Ti₄Fe₇Si [P-3m1, trigonal]
functional: r2SCAN
total magnetic moment per atom: 0.93 Bohr magnetons per atom

Zr2Co5GeB2 [P4/mbm]
functional: r2SCAN
total magnetic moment per atom: 0.00 Bohr magnetons per atom